[HSE06] RbCl3 (space group P-1): theoretical largest gap near EF = 3.971 eV, theoretical energy gap between occupied and unoccupied states = 3.971 eV